Simulation summary

Calculations on a neutral Ge-site vacancy (V_Ge) in C2GePb3 in P3m1 (24-atom cell, chemical potentials of the pure elements) with r2SCAN meta-GGA yield a formation energy of -1.18 eV.

Calculations on the (0001) surface of hexagonal Na3P in P63/mmc (13.2 Å film) with DFT (PBEsol) yield an electron affinity of 2.17 eV.

With revPBE+D3(BJ), we obtain for a neutral Cu vacancy in Cu2O in Pn-3m (24-atom cell, Cu-rich) (remark: doubtful: it includes the strain energy of another functional's geometry) a formation energy of 0.39 eV.

Calculations on Fe substituting for Ir in fcc Ir in Fm-3m (1 in 27) with PET-OMat-S (machine-learned potential) yield a substitution energy of -0.19 eV.

With DFT-LDA, we obtain for a (0 1 0) slab of ordered BiSbSe1.5Te1.5 in C2/m (film thickness 4.2 Å) an electron affinity of 3.44 eV.

Calculations on As2BeGe2P2Zn in C2 with DFT (PBEsol) yield a longitudinal speed of sound in a polycrystal of 5.704 km/s, a transverse speed of sound in a polycrystal of 3.354 km/s and an elastic Debye temperature of 409.4 K.

Calculations on C8Hf3Nb5 in Amm2 with PET-MAD-S 1.6 (machine-learned potential) yield a bulk modulus of 264 GPa.

With DFT (PBEsol), we obtain for a (1 1 1) slab of Ru3Ta in Pm-3m (film thickness 8.9 Å) a mean distance to the nearest neighbour of 2.622 Å, a distance between the film's outermost nuclei of 6.557 Å and a shortest distance between two atoms of 2.590 Å.